MoB₄ (#71)
functional: r2SCAN+rVV10
shear modulus: 256 GPa
Young's modulus: 593 GPa

Ca3Pb2O7 (Cmc21)
functional: r2SCAN
shear modulus: 50 GPa
Young's modulus: 132 GPa

Mg4TeSe3 (R3m)
functional: r2SCAN
shear modulus: 17 GPa
Young's modulus: 44 GPa

Dy₃Cu₆Sn₅ (#71)
functional: r2SCAN+rVV10
shear modulus: 55 GPa
Young's modulus: 140 GPa

BiGaO3 (Pnma)
functional: r2SCAN+U+rVV10
shear modulus: 81 GPa
Young's modulus: 213 GPa

NbPt3 (Pmmn)
functional: PBEsol
shear modulus: 98 GPa
Young's modulus: 265 GPa

Rh₂AuSn₄ (#12)
functional: r2SCAN
shear modulus: 40 GPa
Young's modulus: 107 GPa

Cu₁₆Mg₇TiSn₈Te₃₂ (#121)
functional: r2SCAN+rVV10
shear modulus: 19 GPa
Young's modulus: 51 GPa